Simulation summary

At the r2SCAN+rVV10 level, AlHMe2 adsorbed on bare TiN(100) (coverage 0.86 per nm², intact) shows a shortest bond from adsorbate H to surface Ti of 1.95 Å, a shortest bond from adsorbate Al to surface N of 1.92 Å, a largest change in Al-H bond length on adsorption of 0.085 Å and a largest change in Al-C bond length on adsorption of 0.037 Å.
According to r2SCAN+rVV10, SiH4 adsorbed on bare rutile TiO2(110) (coverage 0.87 per nm², intact) (remark: at best metastable, as a reacted form is lower in r2SCAN+rVV10) has a shortest bond from adsorbate H to surface Ti of 2.39 Å and a largest change in Si-H bond length on adsorption of 0.014 Å.
At the rev-vdW-DF2 level, SiH4/C49-TiSi2(021) (Si-terminated, a < c < b) shows a shortest bond from adsorbate H to surface Ti of 1.94 Å and a longest Si-H bond length within the adsorbate of 1.54 Å.